Calculated properties

Ti on Hf's site near the interface of amorphous HfO2 on amorphous SiO2 (0.4 Å into the amorphous HfO2 from interface 2, at a site bonded to 7 O) was studied in hybrid DFT (HSE06) (remark: one site in one model; this method missed its lab check), where its isotropic part of the 47Ti hyperfine tensor at the atom with the largest spin, charge state -3 equals 29.1 MHz.